First-principles data

According to r2SCAN on HSE06 geometries, As on Si's site next to Pt on Si's site in diamond cubic Si (Fd-3m) (charge 0, spin 1/2, about Cs symmetry, nucleus: Pt with 3 Si at 2.31 to 2.33 Å and 1 As at 2.43 Å, part of the defect and with the most spin) has a site spin magnetisation (Voronoi-cell integration) of 0.223 electrons.